As measured, GaP (F-43m) has a hole mass of 0.6 m_e (cubic). When gallium(III) phosphide is calculated with r2SCAN meta-GGA, the hole mass (harmonic mean over directions) is 0.226 m_e.
When zirconium orthosilicate (space group C2221) is calculated with DFT (PBE) (remark: doubtful), the hole mass (harmonic mean over directions) is 3.284 m_e.
Experiment gives unstrained InSe (hexagonal) a hole mass of 0.5 m_e (in the basal plane). When beta-indium monoselenide (space group P63/mmc) (-4.5% biaxial strain in the (0001) plane) is calculated with PBE+D3, the hole mass (harmonic mean over directions) is 0.279 m_e, the energy relative to the unstrained cell is 32.00 meV/atom and the mean in-plane stress, positive in tension is -4.011 GPa.
When LiH4CoO4 (space group P-1) is calculated with optB86b-vdW, the hole mass (harmonic mean over directions) is 5.715 m_e.
When β-silicon nitride (-1.5% uniaxial strain along [0001], other dimensions held) is calculated with DFT (PBE), the hole mass (harmonic mean over directions) is 1.078 m_e.
We ran DFT (PBEsol) on In2GaAlO6 (space group P-6m2) (+0.8% uniaxial strain along [0001]) (remark: doubtful) and found that its hole mass (harmonic mean over directions) is 1.832 m_e.
We ran GFN1-xTB (tight binding) on ordered W0.5Mo0.5S0.5Se1.5 (space group P3m1) (-2.25% biaxial strain in the (0001) plane) and found that its hole mass (harmonic mean over directions) is 1.204 m_e, its energy relative to the unstrained cell is 11.33 meV/atom and its mean in-plane stress, positive in tension is -4.481 GPa.
We ran DFT (PBE) on a sheet of molybdic oxide (+2.25% biaxial strain in its plane) and found that its hole mass (harmonic mean over directions) is 1.331 m_e, its energy relative to the unstrained cell is 6.971 meV/atom and its mean in-plane stress, positive in tension is 2.630 N/m.
We ran DFT (PBE) on Mg2Zn3S4Se (space group R3m) (+4.5% biaxial strain in the (0001) plane, other dimensions held) and found that its hole mass (harmonic mean over directions) is 0.425 m_e.
We ran DFT (PBEsol) on MgCdSnGeO6 (space group R3) (-1% uniaxial strain along [1-100]) and found that its hole mass (harmonic mean over directions) is 1.929 m_e, its energy relative to the unstrained cell is 0.848 meV/atom and its uniaxial stress, positive in tension is -2.428 GPa.
We ran DFT-LDA on ordered In0.5Ga0.5P (space group P-4m2) and found that its hole mass (harmonic mean over directions) is 0.157 m_e.
We ran DFT (PBEsol) on AlGaO3 (space group R3c) and found that its hole mass (harmonic mean over directions) is 1.470 m_e.
When ordered Cd0.5Mg0.5CS3 (space group R-3) (+1% biaxial strain in the (0001) plane) is calculated with revTPSS, the hole mass (harmonic mean over directions) is 1.131 m_e.
We ran rev-vdW-DF2 on 2H-tungsten telluride (space group P63/mmc) (remark: doubtful) and found that its hole mass (harmonic mean over directions) is 0.484 m_e.
When cesium rubidium platinum iodide (CsRbPtI6) (space group F-43m) is calculated with r2SCAN meta-GGA (remark: doubtful), the hole mass (harmonic mean over directions) is 0.879 m_e.
We ran rev-vdW-DF2 on ordered W0.25Mo0.75Se2 (space group P-6m2) and found that its hole mass (harmonic mean over directions) is 1.035 m_e.